We ran r2SCAN on copper tungsten oxide (Cu3WO6) (Pa-3) and found that its cohesive energy with spin-orbit coupling is 4.98 eV/atom.
When ditantalum pentoxide (C2) is calculated with r2SCAN, the cohesive energy with spin-orbit coupling is 6.85 eV/atom. When Ta2O5 (rhombic) is measured, the cohesive energy is 7.1745 eV per atom (0 K).